Simulation summary

With transition-state theory on optB88-vdW//r2SCAN+rVV10, we obtain for the reaction [C4H10O3P]* + Ru(chd)(CO)3 → [C4H10O3P]Ru(chd)(CO)2* + CO (Ru(chd)(CO)3 = tricarbonyl(1,3-cyclohexadiene)ruthenium) at a full inhibitor layer of butylphosphonic acid (bound by BuPO3H2 → PC4H10O3* + ½ H2; 5.6 per nm²) on clean TiN(100) (surface cell area 1.78 nm², p = 10 Pa) (remark: not checked against measurements; from a constrained structure, not a true saddle; its electronic state is in doubt; the final products' energy is unknown; with estimated vibrations) a log10 of the net rate per site in s⁻¹, ignoring competing reactions (150 °C) of -94.6, a log10 of the net rate per site in s⁻¹, ignoring competing reactions (250 °C) of -77.1 and a log10 of the net rate per site in s⁻¹, ignoring competing reactions (350 °C) of -65.1.

With transition-state theory on rev-vdW-DF2//r2SCAN+rVV10, we obtain for bis(cyclopentadienyl)ruthenium adsorbed on native oxide of tungsten, modeled as amorphous WO$_{3}$ with 4.1 OH per nm² (surface cell area 1.46 nm², p = 10 Pa) (remark: not checked against measurements; one patch of a glass that a learned potential made) a log10 of the equilibrium fractional coverage by the intact molecule, ignoring reactions (250 °C) of -5.6.

Calculations on an H atom (neighbours Zn at 1.61 Å (which has 3 O), In at 2.02 Å (4 O); nearest O at 2.59 and 2.65 Å) at an O vacancy holding one H (charge -1; as H on metal; the missing O was bonded to 2 In, 1 Ga and 1 Zn; nearest metals In at 1.3 Å, In at 2.1 Å, Ga at 2.3 Å, Zn at 2.7 Å and Ga at 3.4 Å) in a-InGaZnO$_{4}$ (cooling rate 3 K/ps) with DFT-r2SCAN (remark: such values missed their lab check, which had only other elements; a learned potential made the glass; metals trap two of the electrons, and in HSE06 such forms are almost never as stable as charge +1) yield a quadrupole coupling C_Q of ²H of 0.062 MHz and a field-gradient asymmetry η of 0.24.

Calculations on the gas-phase ion-pair formation e⁻ + HfF4(thf) → HfF4⁻ + THF⁺ + e⁻ (thf: tetrahydrofuran) with ωB97M-V//ωB97X-D3(BJ) (remark: not checked against measurements) yield a thermochemical threshold energy at 0 K of 9.91 eV.

Calculations on the reaction C4H10O3P* + H* → BuPO3H2 at a full inhibitor layer of butylphosphonic acid (bound by BuPO3H2 + OH* → PC4H10O3* + H2O; 3.3 per nm²) on amorphous HfO$_{2}$ with 6.7 OH/nm² (supercell area of 1.19 nm²) with optB88-vdW//r2SCAN+rVV10 (remark: r2SCAN+rVV10 missed its lab check on layers' densities and losses; one patch of a glass that a learned potential made; other bonds change too) yield a reaction energy (to the adsorbed products) of 0.68 eV, a reaction energy (to the separated products) of 3.91 eV and a desorption energy of the gaseous product of 3.23 eV.

Calculations on the ligand-elimination step MoH* + H* → Mo* + H$_{2}$* on Mo(321) with rev-vdW-DF2 (remark: this method puts whole depositions too far uphill) yield a reaction energy (each species adsorbed separately) of 1.01 eV.

Calculations on H migration by the interstitial mechanism in WC [P-6m2] with r2SCAN+rVV10 on rescaled r2SCAN geometries (remark: not checked against measurements) yield a migration barrier for diffusion in three dimensions (without zero-point energy) of 1.44 eV and a migration barrier for diffusion in three dimensions (with zero-point energy from r2SCAN) of 1.46 eV.

Calculations on Mg solute atom at a CSL interface of Cu(111) and Ti(0001) (Γ = 1/0.66 atoms/nm², 4:3 interface supercell, twisted by 30°, Ti lattice strained -0.6% and -0.6%) with RPBE (remark: the same calculation in r2SCAN missed its lab check; an idealized interface, with no sites tried inside the Ti; the conductor would break within itself first) yield a Rice-Wang change in the work of separation per solute atom (negative if embrittling) (solute on the Ti fracture surface) of -0.06 eV.